First-principles data

Compound, Space group, Theory, Remark, Result
Rb2CF6, "P-42_1m, tetragonal", r2SCAN+rVV10, -, stabilisation energy of the self-trapped hole relative to the delocalised hole 0.96 eV; ε_STH − ε_VBM 2.23 eV
Mg(OH)Br (hydroxymagnesium bromide), "Pnma, orthorhombic", r2SCAN+rVV10, -, stabilisation energy of the self-trapped hole relative to the delocalised hole 0.47 eV; ε_STH − ε_VBM 1.71 eV
antiperovskite lithium oxide bromide, "Pm-3m, cubic", r²SCAN, -, stabilisation energy of the self-trapped hole relative to the delocalised hole 0.58 eV; ε_STH − ε_VBM 1.76 eV
TlSr2TaO6, R3, r²SCAN, -, stabilisation energy of the self-trapped hole relative to the delocalised hole 0.55 eV; ε_STH − ε_VBM 1.66 eV
KBrCl2, "Pnma, orthorhombic", r2SCAN+rVV10, -, stabilisation energy of the self-trapped hole relative to the delocalised hole 0.47 eV; ε_STH − ε_VBM 1.40 eV; hole polaron migration barrier 0.04 eV
Cs3ScICl5, "C2/c, monoclinic", r2SCAN+rVV10, -, stabilisation energy of the self-trapped hole relative to the delocalised hole 0.96 eV; ε_STH − ε_VBM 2.13 eV
Cs6Al4O9, R-3m, r²SCAN, -, stabilisation energy of the self-trapped hole relative to the delocalised hole 0.79 eV; ε_STH − ε_VBM 1.84 eV
Na2(NO3)I, "P2/c, monoclinic", r²SCAN, -, stabilisation energy of the self-trapped hole relative to the delocalised hole 0.68 eV; ε_STH − ε_VBM 1.96 eV
RbBr2F, "P4/mmm, tetragonal", r²SCAN, -, stabilisation energy of the self-trapped hole relative to the delocalised hole 0.62 eV; ε_STH − ε_VBM 1.64 eV
matlockite-type yttrium oxide chloride, -, r²SCAN, -, stabilisation energy of the self-trapped hole relative to the delocalised hole 0.58 eV; ε_STH − ε_VBM 1.57 eV
BiAsO4, I41/amd, r²SCAN, -, stabilisation energy of the self-trapped hole relative to the delocalised hole 0.15 eV; ε_STH − ε_VBM 1.06 eV
Li2MgO2, P-3m1, r²SCAN, -, stabilisation energy of the self-trapped hole relative to the delocalised hole 0.44 eV; ε_STH − ε_VBM 1.45 eV
spinel dilithium tetrachlorozincate, -, r²SCAN, -, stabilisation energy of the self-trapped hole relative to the delocalised hole 0.88 eV; ε_STH − ε_VBM 2.71 eV; hole polaron migration barrier 0.20 eV
rubidium tantalum tungsten oxide (RbTaWO6), "Ima2, orthorhombic", r²SCAN, -, stabilisation energy of the self-trapped hole relative to the delocalised hole 0.83 eV; ε_STH − ε_VBM 2.20 eV
strontium aluminum vanadium oxide (Sr2AlVO6), "Fm-3m, cubic", r2SCAN+rVV10, -, stabilisation energy of the self-trapped hole relative to the delocalised hole 0.18 eV; ε_STH − ε_VBM 0.87 eV
YAlO3 (yttrium monoaluminate), "R-3c, rhombohedral", r²SCAN, -, stabilisation energy of the self-trapped hole relative to the delocalised hole 0.49 eV; ε_STH − ε_VBM 1.58 eV
Mg(IO3)2 (magnesium iodate), "P2_1, monoclinic", r²SCAN, -, stabilisation energy of the self-trapped hole relative to the delocalised hole 0.53 eV; ε_STH − ε_VBM 1.79 eV
α-quartz SiO2, P3221, r²SCAN, -, stabilisation energy of the self-trapped hole relative to the delocalised hole 0.69 eV; ε_STH − ε_VBM 2.04 eV
CsMgCl3 (cesium magnesium trichloride), "R-3m, rhombohedral", r2SCAN+rVV10, -, stabilisation energy of the self-trapped hole relative to the delocalised hole 0.78 eV; ε_STH − ε_VBM 2.43 eV
cristobalite-type BPO4, I-4, r²SCAN, -, stabilisation energy of the self-trapped hole relative to the delocalised hole 1.02 eV; ε_STH − ε_VBM 2.60 eV
Cs3TlV2O6F2, "P-3m1, trigonal", r²SCAN, -, stabilisation energy of the self-trapped hole relative to the delocalised hole 1.20 eV; ε_STH − ε_VBM 2.50 eV
Zr(HPO3)2 (zirconium phosphite), "P-3, trigonal", r2SCAN+rVV10, -, stabilisation energy of the self-trapped hole relative to the delocalised hole 0.60 eV; ε_STH − ε_VBM 1.90 eV
rubidium cadmium aluminum fluoride (RbCdAlF6), "F-43m, cubic", r²SCAN, -, stabilisation energy of the self-trapped hole relative to the delocalised hole 1.43 eV; ε_STH − ε_VBM 3.69 eV
HAsO2, Cmm2, r2SCAN+rVV10, -, stabilisation energy of the self-trapped hole relative to the delocalised hole 0.23 eV; ε_STH − ε_VBM 1.26 eV
Li2GeF6 (lithium hexafluorogermanate), "P4_2/mnm, tetragonal", r²SCAN, -, stabilisation energy of the self-trapped hole relative to the delocalised hole 1.67 eV; ε_STH − ε_VBM 4.31 eV
NaInO2 (sodium indate), "R-3m, rhombohedral", r²SCAN, -, stabilisation energy of the self-trapped hole relative to the delocalised hole 0.39 eV; ε_STH − ε_VBM 1.26 eV
Cs3MgBrCl4, I4/mcm, r2SCAN+rVV10, -, stabilisation energy of the self-trapped hole relative to the delocalised hole 0.68 eV; ε_STH − ε_VBM 1.60 eV
CsBi2F7, Cmmm, r²SCAN, -, stabilisation energy of the self-trapped hole relative to the delocalised hole 0.60 eV; ε_STH − ε_VBM 2.05 eV
ordered Na0.25Li0.75Cl, "Pm-3m, cubic", r²SCAN, -, stabilisation energy of the self-trapped hole relative to the delocalised hole 1.20 eV; ε_STH − ε_VBM 3.32 eV
MgZnO2, P4/mmm, r2SCAN+rVV10, no self-trapped carrier was found, stabilisation energy of the self-trapped hole relative to the delocalised hole 0.00 eV
Si(HPO3)2, P-3, r2SCAN+rVV10, -, stabilisation energy of the self-trapped hole relative to the delocalised hole 0.63 eV; ε_STH − ε_VBM 2.05 eV
CaYAlO4 (calcium yttrium aluminate), "I4mm, tetragonal", r²SCAN, -, stabilisation energy of the self-trapped hole relative to the delocalised hole 0.39 eV; ε_STH − ε_VBM 1.79 eV